{"formula": "In₉Ga₃Se₆Te₅S", "sg": "P31m", "xc": "PBE+D3(BJ)", "energy of mixing from In3GaSe2S2 and In3GaSe2Te2 in the P3m1 structure [meV/atom]": 0.188}